Calculated properties

compound	space group	system	theory	remark	result
copper dialuminide (CuAl2)	I4/mcm, #140	Zr diffusion by exchange with a vacancy, replacing aluminum, paired with a vacancy on the Al sublattice, rich limits from elemental solids or vacancy formation energy falling to zero, secondary compounds ignored	r2SCAN	this method missed its lab check; an upper bound; diffusion in real samples may be far faster	Ea for diffusion, equilibrium cv, Cu-rich 1.82 eV; Ea for diffusion, equilibrium cv, Al-rich 2.06 eV
isolated Al2O3(100) slab of 6 cation layers built from the θ phase (C2/m)	-	2×1 slab with H2O adsorbed on both sides, 1 per 33 Å² on each, indexed to a 11.8 × 2.9 × 5.6 Å cell	r2SCAN+rVV10	this method missed its lab check	surface energy per unit area (mean of both faces, relative to the crystal and free H2O at 0 K) 0.60 J/m^2; mean H2O uptake energy per molecule, relative to the adsorbate-free film (negative if downhill) -0.804 eV
Au single atom + V_S(top) + V_S(bottom), same column, in free-standing 1H-MoS2 monolayer	-	at the top of the penetration barrier	r2SCAN+rVV10	-	out-of-plane distance from the center plane of the sheet 0.00 Å; QTAIM charge of Au -0.58 e; Hirshfeld spin population of Au, N↑ − N↓ 0.12 μ_B; total magnetic moment 1 μ_B; shortest Au-Mo distance 2.45 Å; energy cost of deforming the sheet 4.82 eV
hydroxylated anatase TiO2(001) at a terminal OH coverage of 4.7 nm⁻²	-	surface Ti atom (bonded to 6 O; 1.4 Å below the adsorbate-free surface's top heavy atom) beside the adsorbed product of the step O-Ti(OiPr)3* + H2O → O-Ti(OH)(OiPr)2* + iPrOH (earlier: Ti(OiPr)4 binds at O-H and loses OiPr as iPrOH), adsorbate coverage of 0.78 per nm²	HSE06 ΔSCF on r2SCAN+rVV10 geometries	its lab check passed, but had no case like this; the real surface's full reconstruction is left out; the product may have lower forms; less sure for a transition metal in a compound	ΔEB(Ti 2p3/2) relative to the substrate line -0.41 eV
perovskite SrTiO3	-	(111) film at -2% biaxial strain, space group P-1, pseudocubic axes a ≤ b ≤ c	PBEsol on r2SCAN+rVV10 geometries	not checked against measurements	mean O Born charge Z* parallel to a -3.26 e; avg. O Born effective charge (BEC, bb component) -3.27 e; avg. O Born effective charge (BEC, cc component) -3.27 e
TiN(100) (clean surface)	-	inhibitor layer of pentanenitrile (bound by BuCN → C5H8N* + ½ H2), slab cell with a surface area of 1.78 nm²	RPBE//r2SCAN+rVV10	r2SCAN+rVV10 missed its lab check on layers' densities and losses	ΔE_rxn per added molecule, 0 → 0.6 nm⁻² 0.27 eV; ΔE_rxn per added molecule, 0.6 → 1.1 nm⁻² 0.17 eV; ΔE_rxn per added molecule, 1.1 → 1.7 nm⁻² 0.40 eV; ΔE_rxn per added molecule, 1.7 → 2.2 nm⁻² 0.43 eV; ΔE_rxn per added molecule, 2.2 → 2.8 nm⁻² 0.47 eV; ΔE_rxn per added molecule, 2.8 → 3.4 nm⁻² 0.96 eV
amorphous multicomponent oxide with In, Ga and Zn cations in a mole ratio of 5:1:6	-	H atom (of a hydroxyl; nearest O at 1.006 and 1.63 Å; its O has In at 2.13 Å (which has 5 O), In at 2.21 Å (5 O), In at 2.47 Å (6 O)) at an O vacancy holding two H (charge +2; as one H on metal and a hydroxyl; the missing O was bonded to 3 In; nearest metals In at 2.0 Å, In at 2.3 Å, In at 2.6 Å, In at 2.9 Å and In at 3.3 Å)	LAK on r2SCAN geometries	such values missed their lab check, which had only other elements; a learned potential made the glass	nuclear quadrupole coupling constant C_Q of ²H 0.177 MHz; quadrupolar asymmetry 0.06
isolated B⁰–F⁰ atom pair	-	most stable electronic state found within the spin-unrestricted approach	scalar-relativistic r2SCAN	-	difference between the numbers of majority- and minority-spin electrons at 0.7 Å 0.00; difference between the numbers of majority- and minority-spin electrons at 0.8 Å 0.00; difference between the numbers of majority- and minority-spin electrons at 0.9 Å 0.00; difference between the numbers of majority- and minority-spin electrons at 1 Å 0.00; difference between the numbers of majority- and minority-spin electrons at 1.1 Å 0.00